DFT results

NiMoW2 (space group P4/mmm) was studied in GGA-PBEsol, where its B_0 equals 283 GPa.